* Y5Ir3 (P4/ncc): DFT (r2SCAN) Y 4d orbital occupancy per atom 2.0, mean energy of the filled yttrium 4d states measured from the Fermi level -2.44 eV, Ir 5d orbital occupancy per atom 8.2, mean energy of the filled iridium 5d states measured from the Fermi level -2.66 eV